crystal  space group  theory  formation energy [eV/atom]
monoclinic Cl4CsInRb2  P2/m  vdW-DF-cx  -1.79